With PBEsol, we obtain for Ti3Si2 (space group P4/mbm) an electron-phonon resistivity at 300 K of 29.7 uOhm cm. Calculations on Ti2MoAl5 (space group Pmmm) with r2SCAN yield a calculated density of 4.376 g/cm3, a mean nearest-neighbour (NN) spacing of 2.723 Å, a length of lattice vector a of 3.795 Å, a b of 4.046 Å, a c of 8.072 Å and a mean distance d_avg of the 12 nearest atoms from the Mo site of 2.803 Å. With r2SCAN, we obtain for spinel cadmium aluminum oxide a length of lattice vector a of 8.376 Å, a calculated density of 5.208 g/cm3, a mean nearest-neighbour (NN) spacing of 1.964 Å, a shortest Al–X distance (X in the first shell) of 1.940 Å and a distance from aluminum to the furthest atom in its first coordination sphere of 1.940 Å. With r2SCAN, we obtain for MgZnGe (space group F-43m) an enthalpy of formation of -0.08 eV/atom. With MACE-MPA-0 (machine-learned potential), we obtain for NbCo4Al (space group F-43m) (+1.5% uniaxial strain along [001]) a mean atomic volume of 12.2 Å³/atom. With PBEsol, we obtain for MgCdSi2S6 (space group R3) a static dielectric constant of 16.5. With PBEsol+D3, we obtain for Ba3CdO4 (space group Cmmm) an enthalpy of formation of -2.35 eV/atom. With PBEsol, we obtain for Hf2AgGa (space group Fm-3m) a mean atomic volume of 18.4 Å³/atom. With PBEsol, we obtain for MgPb3S4 (space group C2/m) (remark: without LO-TO splitting) a highest Γ-point phonon frequency of 252 cm-1. With HSE06, we obtain for ordered Sc0.25Al0.75N (space group Amm2) (at 2 gigapascals) a calculated VBM–CBM gap of 4.13 eV. Calculations on LaCoIrGe2 (space group I-4m2) with LAK yield a density of electronic states g(E) within roughly 0.2 eV on either side of the Fermi level of 0.367 states/eV per atom. Calculations on La2Ga2AlAs5 (space group I-4m2) with HISS yield a calculated VBM–CBM gap of 0.70 eV. Calculations on NbCd2 (space group P6/mmm) with MS-PBEl yield a density of electronic states g(E) within roughly 0.2 eV on either side of the Fermi level of 0.962 states/eV per atom and an average band velocity magnitude at EF of 2.333 10⁵ m/s. Calculations on Ta2Mo (space group Cmcm) with SCAN yield a density of electronic states g(E) within roughly 0.2 eV on either side of the Fermi level of 0.786 states/eV per atom. With PBEsol, we obtain for TaMoC2 (space group P-6) a mean atomic volume of 11.3 Å³/atom. With PBEsol, we obtain for Zn8S6TeSe (space group Pm) a B0 of 72 GPa.